{"formula": "Cs₄Na₄PoTe₃", "sg": "I4mm, tetragonal", "xc": "GGA-PBEsol", "mean atomic volume [Å^3/atom]": 39.7}
{"formula": "In5GaSe3S3", "sg": "P3m1", "case": "+0.75% biaxial strain in the (0001) plane", "xc": "LDA", "elastic strain energy [meV atom⁻¹]": 0.855, "average in-plane stress (tensile positive) [GPa]": 0.697}
{"formula": "Co₃NiMn₄", "sg": "Im-3m, cubic", "xc": "HSEsol", "magnetization M [μB per atom]": 2.47}
{"formula": "InAu₂Sb", "sg": "Pm, monoclinic", "case": "uniaxial [010] strain of +1.5%, laterally clamped", "xc": "HSEsol+SOC", "remark": "doubtful: it relaxed to a cell whose proportions differ from the given one's by over 8%", "DOS near EF (about ±0.2 eV) [states/eV per atom]": 0.339, "mean Fermi speed [10⁵ m/s]": 9.930, "elastic strain energy [meV atom⁻¹]": 1.725, "tension-positive uniaxial stress [GPa]": 1.655}
{"formula": "Ir₅Ni", "sg": "P4/mmm, tetragonal", "xc": "HISS", "DOS near EF (about ±0.4 eV) [states/eV per atom]": 0.589}
{"formula": "ZnO", "sg": "I4/m", "xc": "GGA-PBEsol", "lowest Γ-point phonon frequency excluding acoustic modes (imaginary reported as negative) [cm-1]": 70.30, "κl,avg (300 K) [W m⁻¹ K⁻¹]": 11.93, "lattice thermal conductivity perpendicular to the c axis at 300 K [W m⁻¹ K⁻¹]": 10.33, "c-axis lattice thermal conductivity at 300 K [W m⁻¹ K⁻¹]": 15.14, "isotropic average of the lattice thermal conductivity tensor at 300 K in the absence of isotopic disorder [W m⁻¹ K⁻¹]": 12.33, "measured": "ZnO (P63mc): thermal conductivity = 54 W/(m K) (single crystal, along c, 300 K); ZnO (hexagonal, P63mc): thermal conductivity = 54 W/(m K) (300 K, mean over crystal axes); ZnO (wurtzite, P63mc): thermal conductivity = 60 W/(m K) (in the basal plane)"}
{"formula": "AuPbAs", "sg": "P3m1", "xc": "LDA+SOC", "remark": "doubtful", "mean Fermi speed [10⁵ m/s]": 8.722}
{"formula": "Sn₃Ge₅", "sg": "Cm, monoclinic", "case": "+3% isotropic strain within the (001) plane", "xc": "GFN1-xTB (tight binding)", "mean atomic volume [Å^3/atom]": 27.8}
{"formula": "YScCu", "sg": "I4mm, tetragonal", "case": "using the YScAg cell parameters", "xc": "HSEsol", "theoretical band-gap energy [eV]": 0.00}
{"formula": "Ir₅Pt₃", "sg": "P4/mmm, tetragonal", "case": "at 2.5 GPa", "xc": "PET-MAD-S 1.6 (machine-learned potential)", "lowest Γ-point phonon frequency excluding acoustic modes (imaginary reported as negative) [cm-1]": 51.18}
{"formula": "Zr₂SnS₅Se", "sg": "P3m1, trigonal", "xc": "HSE12s", "theoretical band-gap energy [eV]": 1.18}
{"formula": "Nb₄Ta₄SiGe₃", "sg": "Amm2, orthorhombic", "xc": "r²SCAN", "lowest Γ-point phonon frequency excluding acoustic modes (imaginary reported as negative) [cm-1]": -47.29}